Simulation summary

GeTe3Ti [No. 62] | r²SCAN+rVV10 | Vzz(Ti): -2.14 ×10²¹ V/m² | asymmetry parameter of the electric field gradient at Ti: 0.27 | Ti NQCC (absolute value): 12.8 MHz | position of the highest-frequency peak in the titanium NQR spectrum: 2.72 MHz | Vzz(Ge): -2.30 ×10²¹ V/m² | asymmetry parameter of the electric field gradient at Ge: 0.83
Ge2IrNiSr2 [No. 72] | r²SCAN+rVV10 | electronic density of states N(EF) with SO coupling: 0.44 per eV per atom
PdPtSr2Zn [No. 44] | DFT (r2SCAN) | Vzz(Sr): -5.44 ×10²¹ V/m² | asymmetry parameter of the electric field gradient at Sr: 0.98 | Sr NQCC (absolute value): 40.2 MHz | position of the highest-frequency peak in the strontium NQR spectrum: 6.14 MHz | Vzz(Pd): -13.4 ×10²¹ V/m² | asymmetry parameter of the electric field gradient at Pd: 0.77
Au8Zn2Ge [Cm] | DFT (r2SCAN) | NN Au–Ge separation: 2.62 Å | NN Au–Zn separation: 2.66 Å
AgF6V [No. 132] | DFT (r2SCAN) | electron density-of-states effective mass: 23 mₑ | conduction-band effective DOS at 300 K: 2.8e+21 per cm³ | energy offset of the second conduction band from the first: 0.00 eV | valence-band hole effective mass: 3.9 mₑ | hole DOS effective mass: 4.1 mₑ | hole effective density of states (Nv) at 300 K: 2e+20 per cm³
V3C2 [P21/m] | DFT (r2SCAN) | unscreened Drude plasma frequency ħω_p: 3.43 eV | smallest principal value of unscreened ħω_p: 2.94 eV | energy of the lowest plasmon mode: 12.43 eV | solar absorptance of an opaque sample: 42 % | fraction of daylight transmitted by a 10-nm-thick film: 21 % | hyperbolic window width: 0.00 eV
As4Au3Ba2Mg [No. 115] | DFT (r2SCAN) | plasma energy: 3.74 eV | rms electron group velocity at EF: 8.18 ×10⁵ m/s | figure of merit ρ0λ: 30.3 ×10⁻¹⁶ Ω m² | minimum plasma energy ħω_p: 0.95 eV | largest intraband plasma frequency: 4.54 eV | ρ × λ (best axis): 20.8 ×10⁻¹⁶ Ω m²
ScNi4Bi [F-43m] | DFT (r2SCAN) | electronic density of states N(EF) with SO coupling: 1.06 per eV per atom
Cl6Cu2Os [No. 148] | r²SCAN+rVV10 | volume: 20.7 Å³ per atom
MgScTl2 [No. 123] | DFT (r2SCAN) | unscreened Drude plasma frequency ħω_p: 5.23 eV | smallest principal value of unscreened ħω_p: 5.17 eV | energy of the lowest plasmon mode: 11.29 eV | quasi-static Q_LSPR (−ε1/ε2) at 633 nm: 0.60 | solar absorptance of an opaque sample: 33 % | fraction of daylight transmitted by a 10-nm-thick film: 22 %
HfO4V [No. 12] | r²SCAN+U | elastic constant C44: 43.0 GPa | elastic constant C55: 41.3 GPa | elastic constant C66: 32.7 GPa | elastic constant C15: -6.4 GPa | elastic constant C25: -20.9 GPa | elastic constant C35: -26.5 GPa
B6Fe21Ti2 [No. 225] | DFT (r2SCAN) | magnetic moment: 1.66 Bohr magnetons per atom
ZnSiP [C2/m] | DFT (r2SCAN) | Vzz(P): 6.09 ×10²¹ V/m² | asymmetry parameter of the electric field gradient at P: 0.15
NbVIr2Ge2 [Pm] | DFT (r2SCAN) | electron band mass: 0.43 mₑ
La3Co4Ge4 [C2/m] | DFT (r2SCAN) | calculated band gap Eg: 0.00 eV
FO4Pa2 [No. 166] | DFT (r2SCAN) | mean Bader atomic volume of protactinium: 15.8 Å³ | mean Bader atomic volume of oxygen: 12.9 Å³ | mean Bader atomic volume of fluorine: 15.3 Å³